First-principles data

When MoCl5 adsorbed on amorphous Al2O3 bearing 7.2 fluorine atoms per square nanometer (supercell area of 1.11 nm²) is calculated with transition-state theory on rev-vdW-DF2//r²SCAN+rVV10 (remark: not checked against measurements; includes a rearrangement of the surface; one patch of a glass that a learned potential made; the adsorbed molecule has a nearly broken bond; the slab has a lower form), the Arrhenius activation energy of molecular desorption (250 °C) is 1.28 eV, the log10 of the rate constant of molecular desorption in s⁻¹ (150 °C) is 2.5, the log10 of the rate constant of molecular desorption in s⁻¹ (250 °C) is 5.4, the log10 of the rate constant of molecular desorption in s⁻¹ (350 °C) is 7.4 and the log10 of the rate constant of molecular desorption in s⁻¹ (450 °C) is 8.8.
We ran transition-state theory on HSE06-D3(BJ)//r²SCAN+rVV10 on bis(ethylcyclopentadienyl)ruthenium adsorbed on bare noncrystalline HfO2 (supercell area of 1.19 nm²) (remark: not checked against measurements; crowded by its periodic images; one patch of a glass that a learned potential made) and found that its Arrhenius activation energy of molecular desorption (250 °C) is 1.57 eV, its log10 of the rate constant of molecular desorption in s⁻¹ (150 °C) is -1.1, its log10 of the rate constant of molecular desorption in s⁻¹ (250 °C) is 2.4, its log10 of the rate constant of molecular desorption in s⁻¹ (350 °C) is 4.9 and its log10 of the rate constant of molecular desorption in s⁻¹ (450 °C) is 6.6.
When bis(cyclopentadienyl)ruthenium adsorbed on Si-CH3-terminated amorphous SiO2 (4.1 groups per nm²) (supercell area of 1.45 nm²) is calculated with transition-state theory on HSE06-D3(BJ)//r²SCAN+rVV10 (remark: not checked against measurements; one patch of a glass that a learned potential made; the slab may have a lower form), the Arrhenius activation energy of molecular desorption (250 °C) is 0.50 eV, the log10 of the rate constant of molecular desorption in s⁻¹ (150 °C) is 10.2, the log10 of the rate constant of molecular desorption in s⁻¹ (250 °C) is 11.4, the log10 of the rate constant of molecular desorption in s⁻¹ (350 °C) is 12.2 and the log10 of the rate constant of molecular desorption in s⁻¹ (450 °C) is 12.7.
We ran transition-state theory on r²SCAN+rVV10 on dimethylbis(methylcyclopentadienyl)hafnium adsorbed on a full inhibitor layer of (dimethylamino)trimethylsilane (bound by SiMe3(NMe2) → SiC5H14N* + ½ H2; 1.9 per nm²) on bare Ru(0001) (1.57 nm² cell) (remark: not checked against measurements; with estimated vibrations) and found that its Arrhenius activation energy of molecular desorption (250 °C) is 0.64 eV, its log10 of the prefactor of molecular desorption in s⁻¹ (250 °C) is 18.4, its log10 of the rate constant of molecular desorption in s⁻¹ (150 °C) is 10.8 and its log10 of the rate constant of molecular desorption in s⁻¹ (250 °C) is 12.2.
When MoOF4 adsorbed on a full inhibitor layer of butanethiol (bound by BuSH → C4H9S* + ½ H2; 6.1 per nm²), less one molecule per cell, on bare W(110) (1.48 nm² cell) is calculated with transition-state theory on optB88-vdW//r²SCAN+rVV10 (remark: not checked against measurements; it binds more strongly between the inhibitors; the adsorbed precursor is ionized, so this holds only at about one per cell; the reference layer relaxed to a lower form; with estimated vibrations), the Arrhenius activation energy of molecular desorption (400 °C) is 1.52 eV, the log10 of the rate constant of molecular desorption in s⁻¹ (250 °C) is 1.2, the log10 of the rate constant of molecular desorption in s⁻¹ (400 °C) is 4.5 and the log10 of the rate constant of molecular desorption in s⁻¹ (550 °C) is 6.6.
When MoCl5 adsorbed on a full inhibitor layer of acetone (bound by acetone → C3H5O* + ½ H2; 3.4 per nm²) on bare TiN(100) (1.78 nm² cell) is calculated with transition-state theory on optB88-vdW//r²SCAN+rVV10 (remark: not checked against measurements; with estimated vibrations), the Arrhenius activation energy of molecular desorption (400 °C) is 2.28 eV, the log10 of the rate constant of molecular desorption in s⁻¹ (250 °C) is -2.7, the log10 of the rate constant of molecular desorption in s⁻¹ (400 °C) is 2.2 and the log10 of the rate constant of molecular desorption in s⁻¹ (550 °C) is 5.3.
When HfCl4 adsorbed on Cl-covered Cu(100) (θ = 0.5 ML, fourfold hollow, c(2×2)) (supercell area of 1.01 nm²) is calculated with transition-state theory on r²SCAN+rVV10 (remark: not checked against measurements), the Arrhenius activation energy of molecular desorption (250 °C) is 0.34 eV, the log10 of the prefactor of molecular desorption in s⁻¹ (250 °C) is 16.1, the log10 of the rate constant of molecular desorption in s⁻¹ (150 °C) is 12.0 and the log10 of the rate constant of molecular desorption in s⁻¹ (250 °C) is 12.8.
When MoCl5 adsorbed on a full inhibitor layer of acetic acid (bound by AcOH + OH* → C2H3O2* + H2O; 3.4 per nm²) on OH-terminated a-WO3 (4.1 OH/nm²) as a model for tungsten native oxide (supercell area of 1.46 nm²) is calculated with transition-state theory on r²SCAN+rVV10 (remark: not checked against measurements; one patch of a glass that a learned potential made; with estimated vibrations), the Arrhenius activation energy of molecular desorption (400 °C) is 1.01 eV, the log10 of the prefactor of molecular desorption in s⁻¹ (400 °C) is 18.2, the log10 of the rate constant of molecular desorption in s⁻¹ (250 °C) is 8.5, the log10 of the rate constant of molecular desorption in s⁻¹ (400 °C) is 10.6 and the log10 of the rate constant of molecular desorption in s⁻¹ (550 °C) is 12.0.
We ran transition-state theory on optB88-vdW//r²SCAN+rVV10 on Mo(CO)6 adsorbed on a full inhibitor layer of benzenethiol (bound by PhSH → C6H5S* + ½ H2; 2.0 per nm²), less one molecule per cell, on pristine Mo(110) (supercell area of 1.54 nm²) (remark: not checked against measurements; the adsorbed molecule has taken so much charge that it has all but reacted; with estimated vibrations) and found that its Arrhenius activation energy of molecular desorption (250 °C) is 4.62 eV, its log10 of the rate constant of molecular desorption in s⁻¹ (150 °C) is -34.6, its log10 of the rate constant of molecular desorption in s⁻¹ (250 °C) is -24.0 and its log10 of the rate constant of molecular desorption in s⁻¹ (350 °C) is -16.9.
When HfCl4 adsorbed on a full inhibitor layer of butanethiol (bound by BuSH + OH* → C4H9S* + H2O; 5.8 per nm²), less one molecule per cell, on (0001) facet of hexagonal La2O3 bearing 10.0 hydroxyl (OH) groups per square nanometer (supercell area of 1.20 nm²) is calculated with transition-state theory on optB88-vdW//r²SCAN+rVV10 (remark: not checked against measurements; the slab has a lower form; the surface has many forms, and lower ones may exist; with estimated vibrations), the Arrhenius activation energy of molecular desorption (250 °C) is 0.64 eV, the log10 of the rate constant of molecular desorption in s⁻¹ (150 °C) is 8.8, the log10 of the rate constant of molecular desorption in s⁻¹ (250 °C) is 10.3 and the log10 of the rate constant of molecular desorption in s⁻¹ (350 °C) is 11.3.
When tricarbonyl(trimethylenemethane)ruthenium adsorbed on a full inhibitor layer of butylphosphonic acid (bound by BuPO3H2 + OH* → PC4H10O3* + H2O; 3.8 per nm²), less one molecule per cell, on amorphous-like RuO2 layer on Ru(0001) with 3.8 surface OH per nm² (modelling Ru's native oxide) (supercell area of 1.57 nm²) is calculated with transition-state theory on r²SCAN+rVV10 (remark: not checked against measurements; its electronic state is in doubt; one patch of a glass that a learned potential made; the reference layer relaxed to a lower form; with estimated vibrations), the Arrhenius activation energy of molecular desorption (250 °C) is 0.48 eV, the log10 of the prefactor of molecular desorption in s⁻¹ (250 °C) is 17.6, the log10 of the rate constant of molecular desorption in s⁻¹ (150 °C) is 11.8 and the log10 of the rate constant of molecular desorption in s⁻¹ (250 °C) is 13.0.
We ran transition-state theory on optB88-vdW//r²SCAN+rVV10 on Si2H6 adsorbed on Ge(100)-(2×1):H with one H per dimer atom (supercell area of 1.28 nm²) (remark: not checked against measurements) and found that its Arrhenius activation energy of molecular desorption (250 °C) is 0.35 eV, its log10 of the rate constant of molecular desorption in s⁻¹ (150 °C) is 11.3, its log10 of the rate constant of molecular desorption in s⁻¹ (250 °C) is 12.1, its log10 of the rate constant of molecular desorption in s⁻¹ (350 °C) is 12.7 and its log10 of the rate constant of molecular desorption in s⁻¹ (450 °C) is 13.0.
We ran transition-state theory on HSE06-D3(BJ)//r²SCAN+rVV10 on bis(ethylcyclopentadienyl)ruthenium adsorbed on a full inhibitor layer of 3-hexyne (bound by hexyne + H* → C6H11*; 2.7 per nm²) on a-MoO3 surface (4.1 OH nm⁻²) representing the native oxide of molybdenum (supercell area of 1.46 nm²) (remark: not checked against measurements; one patch of a glass that a learned potential made; with estimated vibrations) and found that its Arrhenius activation energy of molecular desorption (250 °C) is 0.57 eV, its log10 of the rate constant of molecular desorption in s⁻¹ (150 °C) is 11.4 and its log10 of the rate constant of molecular desorption in s⁻¹ (250 °C) is 12.7.
When (1,3-cyclohexadiene)(p-cymene)ruthenium adsorbed on pristine Co(0001) (supercell area of 1.47 nm²) is calculated with transition-state theory on r²SCAN+rVV10 (remark: a lower, reacted state exists), the Arrhenius activation energy of molecular desorption (250 °C) is 1.52 eV, the log10 of the prefactor of molecular desorption in s⁻¹ (250 °C) is 18.8, the log10 of the rate constant of molecular desorption in s⁻¹ (150 °C) is 0.7, the log10 of the rate constant of molecular desorption in s⁻¹ (250 °C) is 4.2, the log10 of the rate constant of molecular desorption in s⁻¹ (350 °C) is 6.5 and the log10 of the rate constant of molecular desorption in s⁻¹ (450 °C) is 8.2.
We ran transition-state theory on optB88-vdW//r²SCAN+rVV10 on H2 adsorbed on β-Si3N4(0001) with 6.0 OH and 6.0 NH per nm², carrying the product of O-H* + RuCpEt(CO)2 → O-Ru(C5H5)(CO)2* + C2H6 (supercell area of 1.50 nm²) (remark: not checked against measurements; the slab has a lower form) and found that its Arrhenius activation energy of molecular desorption (250 °C) is 0.02 eV, its log10 of the rate constant of molecular desorption in s⁻¹ (150 °C) is 12.6, its log10 of the rate constant of molecular desorption in s⁻¹ (250 °C) is 12.7, its log10 of the rate constant of molecular desorption in s⁻¹ (350 °C) is 12.7 and its log10 of the rate constant of molecular desorption in s⁻¹ (450 °C) is 12.7.
We ran transition-state theory on HSE06-D3(BJ)//r²SCAN+rVV10 on bis(ethylcyclopentadienyl)ruthenium adsorbed on a full inhibitor layer of butanethiol (bound by BuSH + NH2* → C4H9S* + NH3; 3.4 per nm²), less one molecule per cell, on NH2/H-terminated Si(100)-(2×1) (one of each per dimer, all NH2 on the same side of the dimer row) (supercell area of 1.18 nm²) (remark: not checked against measurements; crowded by its periodic images; with estimated vibrations) and found that its Arrhenius activation energy of molecular desorption (250 °C) is 1.06 eV, its log10 of the rate constant of molecular desorption in s⁻¹ (150 °C) is 5.6, its log10 of the rate constant of molecular desorption in s⁻¹ (250 °C) is 8.1 and its log10 of the rate constant of molecular desorption in s⁻¹ (350 °C) is 9.7.